Simulation summary

Task: estimate the r2SCAN+rVV10 result for a film of MgTiO3(0001) on ZnTiO3(0001).
Answer: work of separation 2.31 J/m², shortest distance across 2.16 Å and interface dipole -0.466 eV